{"compound": "α-cristobalite SiO2(101) with 4.9 F per nm²", "system": "etch step (*O)3SiF + H(g) → (*O)2SiHF + *O• (H• breaking the Si-O back bond, from the Si side), 1.63 nm² cell", "method": "HSE06-D3(BJ)//r2SCAN+rVV10", "remark": "not checked against measurements", "pre-reaction adsorption energy (negative = favorable) [eV]": -0.02, "ΔE_rxn from isolated reactants to product [eV]": 1.88}
{"compound": "H-terminated Si(111) (one H per surface Si atom)", "system": "etch step (*Si)SiH2Cl + HCl(g) → *SiH + SiH2Cl2(g) (HCl breaking the last Si-Si back bond), in-plane cell area of 1.15 nm²", "method": "HSE06-D3(BJ)//r2SCAN+rVV10 with a ωB97M-V cluster correction", "remark": "not checked against measurements", "pre-reaction adsorption energy (negative = favorable) [eV]": -0.21, "overall reaction energy (isolated reactants to isolated products) [eV]": -0.59, "reaction energy from separated reactants to adsorbed products [eV]": -0.88, "desorption energy of the gas-phase product [eV]": 0.29}